First-principles data

Task: estimate the r2SCAN ΔSCF on r2SCAN+rVV10 geometries result for a surface Hf atom (bonded to 6 O, and to O of the adsorbate; 0.8 Å below the adsorbate-free surface's top heavy atom) beside intact adsorbed Si(OEt)4 on clean monoclinic HfO2(-111) slab (coverage = 0.76/nm2) (remark: its lab check passed, but had no case like this; its calibration, in a metal, may not carry over; less sure for a transition metal in a compound).
Answer: Hf 4f7/2 BE (vs. E_vac of the adsorbate-free surface, one-point calibration to experiment) 21.43 eV